Crystal	Symmetry	Case	Functional	Remark	Result
tetragonal FHMg	#129	-	TPSS	-	calculated bandgap energy 1.95 eV
trigonal PtS$_3$SnTe	#156	-	r2SCAN-L	doubtful: it includes the strain energy of another functional's geometry	ΔH$_f$ -0.28 eV atom⁻¹
tetragonal AsBInSb	#123	-	optB88-vdW	without LO-TO splitting	highest-frequency Γ mode without LO–TO splitting 205 cm-1
K2NaUI6	Fm-3m	-	hybrid DFT (HSE06)	-	calculated bandgap energy 2.54 eV
rhombohedral Cu$_2$In$_2$SbSn	#160	-	DFT-PBEsol	-	polycrystalline shear modulus in the Voigt-Reuss-Hill approximation 19.86 GPa; Young's modulus E in the Hill approximation 54.66 GPa; elastic tensor component C$_{11}$ 101.3 GPa; elastic tensor component C$_{12}$ 57.25 GPa; elastic tensor component C$_{13}$ 63.12 GPa; elastic tensor component C$_{33}$ 92.81 GPa
tetragonal Fe$_2$NiW	#123	(001) plane strained biaxially by +1.6%	DFT (r2SCAN)	-	average of the two in-plane principal stresses (tension taken as positive) 4.676 GPa
rhombohedral CdGe$_2$	#166	-	DFT-PBEsol	doubtful	lattice parameter c 14.74 angstrom; ⟨d$_{NN}$⟩ (Cd site, 8-fold coordination) 2.968 angstrom
orthorhombic KLa$_2$MnO$_5$	#71	spiral order, spins rotating in 120° steps	DFT (r2SCAN)	-	DOS within ~0.4 eV of E$_F$ 0.236 states/eV per atom; maximum spin magnetic moment on a single atom 3.316 μ_B; energy difference ΔE with respect to the FM-initialised solution 137.6 meV per Mn atom